DFT results

With r2SCAN+SOC, we obtain for neutral Pd_Ag in PdAu9Ag2 [#123] (24 atoms/cell) a density of states within about 0.4 eV of the Fermi level of 0.307 states/eV per atom. With r2SCAN+rVV10, we obtain for neutral Mn_Sn in Ba3MnSn2O9 [#164] (30-atom simulation cell, with respect to the elemental phases) a formation energy of 0.23 eV. With r2SCAN meta-GGA, we obtain for Zn_Co (site 2 of 3) in La2Co5B4 [#69] (substituted fraction x = 1/15) a lattice constant a of 5.155 Å, a lattice constant b of 9.740 Å, a lattice constant c of 10.61 Å, a mean distance from the doped site to its 4 nearest neighbours of 2.129 Å and a change in volume per atom of 1.225 %. Calculations on AlB2-type vanadium diboride with MS-B86bl yield a density of states within about 0.4 eV of the Fermi level of 0.380 states/eV per atom. Calculations on MgY2HfO6 [#146] with DD-RSH-CAM yield a calculated widest gap near the Fermi level of 7.911 eV and a calculated gap between filled and empty levels of 7.911 eV. Calculations on a (110) slab of lanthanum monoantimonide [#123] (thickness t = 8.8 Å) with r2SCAN+rVV10 (remark: doubtful: it includes the strain energy of another functional's geometry) yield a surface energy of 0.87 J/m². With DFT (PBEsol), we obtain for a (100) slab of SrMnSb2 [#129] (thickness t = 4.4 Å) (remark: not the ground state) a net magnetic moment of 0.93 μB per atom. With r2SCAN+D3(BJ)-ATM, we obtain for Tl substituting for Sn (next to 2 Ge, 1 Si and 1 Sn) in Sn3Ge3Si2 [Pm] (1 in 12) a density of states within about 0.4 eV of the Fermi level of 0.134 states/eV per atom.